DFT results

PET-OMAD-S+D3(BJ) (machine-learned potential) predicts that XeF2 (space group I4/mmm) (at 2 GPa) (remark: without LO-TO splitting) has a top zone-centre optical mode of 486 cm^-1.
N12-SX gives Se1 Zn1 (at 0.5 GPa) a calculated E_g^dir of 2.519 eV. In the lab, Se1 Zn1 (F-43m) at ambient pressure shows a band gap of 2.6 eV (300 K).
PET-OMat-S (machine-learned potential) gives N1 P1 Y10 (space group #10) a lowest optical phonon frequency at Γ (imaginary shown as negative) of 35.36 cm^-1.
r2SCAN gives As1 Fe2 P1 Te2 (space group #2) a volume of 17.3 A^3/atom.
PET-MAD-S 1.6 (machine-learned potential) gives Hf1 N3 Nb2 (space group #187) a volume of 10.9 A^3/atom.
HSE06+D3(BJ) predicts that ordered MoS1.75Se0.25 (space group #8) has a calculated E_gap of 1.20 eV.
vdW-DF2 gives B2 O4 Pd1 (space group #15) (on the lattice of ZnB2O4) an electronic density of states near the Fermi level (within about 0.4 eV) of 0.339 states/eV per atom.
PBEsol predicts that Cd2 Hg1 Te6 Zn3 (space group #156) (remark: without LO-TO splitting) has a top zone-centre optical mode of 191 cm^-1.
r2SCAN gives Mg1 Sc2 (space group #63) a formation energy from the elements of -0.04 eV per atom.
r2SCAN gives MgCd2Zn5S8 (space group P3m1) an average electron effective mass of 0.20 m₀.
PET-OMAD-S (machine-learned potential) gives Au1 Pt1 Zn2 (space group #123) a Γ-point frequency of the computational cell's topmost phonon branch of 200.2 cm^-1 and an alloy formation enthalpy from the P4/mmm parent compounds PtAu3 and PtZn3 of -237.7 meV atom⁻¹.
PBEsol predicts that Li2 Mg1 S4 Sn1 (space group #121) has a direction-averaged optical dielectric constant of 4.686, a polarization-averaged long-wavelength refractive index of 2.165 and an optical birefringence (extraordinary minus ordinary) of -0.007.
r²SCAN+rVV10 gives W2SeS2Te (space group Cm) a lowest optical phonon frequency at Γ (imaginary shown as negative) of 19.95 cm^-1.
PBEsol+DMFT predicts that β-NiMn (-1.6% uniaxial strain along [110]) has a max. long-lived d moment (PM state) of 3.626 μ_B and a largest unscreened (instantaneous) d-shell local moment of 3.760 μ_B.
r2SCAN gives AlBiO4 (space group Cmmm) a volume of 11.2 A^3/atom.
mTASK gives Cs1 In1 O2 (space group #166) (remark: doubtful) a hole conductivity effective mass (directional harmonic mean) of 1.162 m₀.
PBEsol on HSE06 bands+SOC gives zinc-blende Si0.5Ge0.5 (space group #216) an electron mobility (directional average, 300 K) of 938.5 cm² V⁻¹ s⁻¹ and a μ_h (300 K, directional average) of 1412 cm² V⁻¹ s⁻¹.
LDA gives ordered K0.5Rb0.5Au (space group #123) a volume of 28.2 A^3/atom.
GAM predicts that orthorhombic WP (remark: without LO-TO splitting) has a top zone-centre optical mode of 473 cm^-1.
MACE-MPA-0 (machine-learned potential) gives Ag2 Cu3 Ta1 (space group #99) an arithmetic mean of the Voigt and Reuss shear moduli of 36.55 GPa, an E_Hill of 99.04 GPa, a C11 of 165.1 GPa, a C12 of 77.80 GPa, a C13 of 102.5 GPa and a C33 of 128.8 GPa.
MACE-MPA-0 (machine-learned potential) gives Ta2Pb (space group I4/mmm) (-3.6% biaxial strain in the (110) plane) a lowest optical phonon frequency at Γ (imaginary shown as negative) of 109.3 cm^-1.
MACE-MPA-0 (machine-learned potential) gives Cu1 Pd1 Sc1 Zn1 (space group #216) a lowest optical phonon frequency at Γ (imaginary shown as negative) of 99.25 cm^-1.
LDA predicts that Au1 Cu2 In1 (space group #123) has a lowest optical phonon frequency at Γ (imaginary shown as negative) of 75.84 cm^-1.
r²SCAN0 predicts that Ge1 Pb4 Se2 Te3 (space group #160) (on the lattice of Pb4SnSe2Te3) has a calculated E_g^dir of 1.683 eV.